{"formula": "titanium disilicide (TiSi2)", "sg": "Fddd", "case": "N(i) diffusion, with a the shortest axis and c the longest, in the slowest direction, along [001]", "xc": "r2SCAN + harmonic transition-state theory", "remark": "not checked against measurements", "log₁₀ D (D in m²/s) at 100 °C": -20.2, "log₁₀ D (D in m²/s) at 400 °C": -14.2, "log₁₀ D (D in m²/s) at 800 °C": -11.3, "diffusion Ea (local Arrhenius slope, 400 °C) [eV]": 1.01, "common logarithm of the diffusion frequency factor D₀ in m²/s at 400 °C": -6.6}
{"formula": "Ti", "sg": "P63/mmc", "case": "O migration by the interstitial mechanism, in the slowest direction, nearly isotropic", "xc": "r2SCAN + harmonic transition-state theory", "remark": "this method missed its lab check on diffusivities", "log₁₀ D (D in m²/s) at 100 °C": -36.4, "log₁₀ D (D in m²/s) at 400 °C": -22.9, "log₁₀ D (D in m²/s) at 800 °C": -16.6, "diffusion Ea (local Arrhenius slope, 400 °C) [eV]": 2.25, "common logarithm of the diffusion frequency factor D₀ in m²/s at 400 °C": -6.1}